At the MACE-MPA-0 (machine-learned potential) level, monoclinic SnGe2SeTeS in Cm (remark: doubtful: the cell and its end members may not have kept one structure) shows a mixing energy relative to SnGe2SeTe2 and SnGe2SeS2 in the P3m1 structure of 4.164 meV per atom.
According to optB86b-vdW, monoclinic Sn2Ge4Se2Te3S in Cm (remark: doubtful: it includes the strain energy of another functional's geometry) has a mixing energy relative to SnGe2SeTe2 and SnGe2SeS2 in the P3m1 structure of 16.31 meV per atom.